{"formula": "a parallel bilayer of boron phosphide on MoS2 sliding from AbA Bc to AbA Ca stacking", "case": "sites lettered from the bottom, anions in capitals, strained to a common lattice", "xc": "LDA", "remark": "not checked against measurements; only one of the two stackings is stable, so it can't switch", "change in electrostatic potential difference across the slab (vacuum above minus vacuum below) [mV]": -24.3, "2D ferroelectric polarization (half the magnitude of the out-of-plane dipole change per area on switching) [pC/m]": 0.108}
{"formula": "amorphous InGaZnO4 quenched at 270 K/ps", "case": "O atom (neighbours Ga at 1.85 Å (which has 4 O), Ga at 1.95 Å (5 O), Zn at 2.10 Å (4 O), In at 2.24 Å (5 O); 2.92 Å from the defect) at an O vacancy (charge +2; the missing O was bonded to 2 In and 1 Ga; nearest metals In at 2.6 Å, In at 2.6 Å, Zn at 2.8 Å, In at 2.9 Å and Ga at 3.1 Å)", "xc": "r2SCAN ΔSCF", "remark": "not checked against measurements; a learned potential made the glass; without the cell's charged background, about 0.2 eV higher per unit of positive charge", "O 1s core-level binding energy shift relative to the O average in the defect-free film [eV]": 1.40}
{"formula": "amorphous In-Ga oxide (In:Ga = 1:1)", "case": "O atom (bonded to 2 In and 1 Ga; 2.81 Å from the defect) at interstitial H (charge +1; as a hydroxyl; nearest metals Ga at 2.4 Å, Ga at 2.5 Å, In at 2.5 Å, In at 2.6 Å and Ga at 3.1 Å)", "xc": "HSE06 on r2SCAN geometries", "remark": "such values missed their lab check; a learned potential made the glass", "NQCC C_Q for ¹⁷O [MHz]": 4.77}
{"formula": "rutile TiO2 with 2 Pb for Ti and 2 O vacancies in 8 formula units", "case": "lowest arrangement found, stress-free, space group Cm", "xc": "PBEsol", "remark": "not checked against measurements; the rutile cell is probably only metastable; the rutile cell is partly reconstructed", "ω_min of the optical phonons at Γ (22-atom cell, nonanalytic term excluded) [cm-1]": 29, "Gamma-point frequency of the top optical branch (22-atom cell, nonanalytic term omitted) [cm-1]": 823}
{"formula": "Cu", "sg": "Fm-3m", "case": "cleavage through a sheet of Os on Cu sites in the (111) plane, 4.52 Os per nm² or 1 per 4 primitive cells of the plane, neutral cell, cut between atomic planes 2.06 Å apart, with Os in the crystal before cleaving", "xc": "r2SCAN", "Bader charge on Os [e]": -0.44, "closest Os-Cu contact [Å]": 2.527, "expansion perpendicular to the sheet [Å]": 0.08}
{"formula": "vacancy-compensated Ca-doped Pca2₁ HfO2, Ca on 3.12% of cation sites and vacancies on 1.56% of O sites", "case": "(111) film at -1% biaxial strain, one quasi-random Hf31CaO63 cell, single domain, axis 1 the long one and 3 along the polarization as counted from fluorite", "xc": "r2SCAN", "remark": "not checked against measurements", "C44 [GPa]": 94, "C55 [GPa]": 90, "C66 [GPa]": 129}
{"formula": "monoclinic gallium(III) oxide", "case": "copper substituting for gallium (Cu(Ga)), on the Ga site with 6 O neighbours at a mean 2.00 Å, net spin 3 μB at charge +1 and 2 μB at charge 0", "xc": "HSE06", "remark": "from an extrapolated curve; such values missed their lab check", "E_rel (q = +1, from the q = 0 geometry) [eV]": 0.82, "Huang–Rhys factor for lattice relaxation after the charge-state change 0 → +1, evaluated in charge state +1": 19}
{"formula": "monoclinic HfO2", "sg": "P21/c", "case": "Al on Hf's site next to interstitial H, net spin 1 μB at charge -1 and 0 μB at charge -2, in a metastable form at charge -1", "xc": "DD-r2SCAN", "remark": "one charge is never the lowest (negative U); it has rearranged away from the named sites; one vibration describes it poorly; the host also self-traps holes; such values missed their lab check", "PL band width W(0 K) for hole capture by the -2 state [eV]": 0.56}
{"formula": "gaseous MoMeCl4", "case": "name: tetrachloro(methyl)molybdenum", "xc": "PBE0-D3(BJ)//ωB97X-D3(BJ)", "remark": "not checked against measurements", "vertical ionization energy [eV]": 8.84, "IE_ad (rearranged cation structure) [eV]": 8.02, "EA_v [eV]": 3.19, "EA (adiabatic) [eV]": 3.63, "vertical electron detachment energy of the anion [eV]": 3.80}
{"formula": "amorphous Si3N4 with 4.3×10¹⁴ cm⁻² NH2 and 4.3×10¹⁴ cm⁻² NH", "case": "bis(cyclopentadienyl)dimethylhafnium adsorbed on a full inhibitor layer of acetic acid (bound by AcOH + NH2* → C2H3O2* + NH3; 4.3 per nm²), 1.16 nm² cell, gas at 10 Pa", "xc": "transition-state theory on r2SCAN+rVV10", "remark": "not checked against measurements; one patch of a glass that a learned potential made; the slab has a lower form; with estimated vibrations", "log₁₀ of the equilibrium fractional surface coverage of the undissociated molecule at 250 °C, reactions excluded": -6.5}
{"formula": "aqueous cleavage of the Si-O bond of Si(OH)2-O in the ring Si(OH)2O(SiH2O)4 (a cluster model of SiO2) by HF2⁻", "case": "3 further explicit waters, etchant at 1 mol/L, associative path", "xc": "PBE0-D3(BJ)/SMD//B3LYP-D4", "remark": "this method missed its lab check", "product-complex free energy at 25 °C, referenced to the free reactants [kJ/mol]": 5.8}
{"formula": "Al(Me-amd)(C2H5)2 adsorbed on Al-terminated RuAl(100)", "case": "Me-amd: N,N'-dimethylacetamidinate", "xc": "r2SCAN+rVV10//rev-vdW-DF2", "remark": "the same calculation in rev-vdW-DF2 missed its lab check on binding energies", "harmonic free energy of adsorption at 10 Pa and 200 °C [eV]": -0.31, "harmonic free energy of adsorption at 10 Pa and 300 °C [eV]": 0.05, "harmonic free energy of adsorption at 10 Pa and 400 °C [eV]": 0.41}
{"formula": "Ru(PF2)(ads) on Ru(0001)", "xc": "rev-vdW-DF2", "net QTAIM charge on the adsorbate [e]": -0.18, "adsorbate-induced work function change, one adsorbate per 1.02 nm² [eV]": -0.03, "wavenumber of the stiffest harmonic adsorbate mode [cm-1]": 730}
{"formula": "the aqueous cleavage of the Si-Ge bond of Si(GeH3)(OH)2-GeH3 (a cluster model of SiGe) by water", "case": "3 further explicit waters, in pure water, associative path", "xc": "ωB97M-V/C-PCM//B3LYP-D4", "remark": "this method missed its lab check; ωB97M-V's barriers for Ge and SiGe are far above those from measured etch rates", "activation free energy at 25 °C (largest rise from the reactants or any earlier minimum) [kJ/mol]": 81.4, "common logarithm of the transition-state theory (TST) rate per bond per second in pure water at 25 °C": -1.5}
{"formula": "4H-silicon carbide", "sg": "P63mc, #186", "case": "fluorine substituting for carbon (F(C)), on the hexagonal site of C, net spin 1 μB at charge 0 and 0 μB at charge -1, in a metastable form at charge 0", "xc": "r2SCAN", "remark": "this method missed its lab check", "(0/-1) charge transition level above the VBM [eV]": 2.52, "(0/-1) charge transition level below the CBM [eV]": 0.09}
{"formula": "formation of P(O)(OH)2(OHfF(OH)2) and Hf(OH)4 from H3PO4 and Hf(OH)3(OHfF(OH)2) in water", "case": "undissociated molecules at 1 mol/L in pure water, no explicit solvent", "xc": "ωB97M-V/C-PCM//B3LYP-D4", "remark": "checked against only a few measurements", "change in Gibbs energy on reaction at 25 °C [kJ/mol]": -3.9}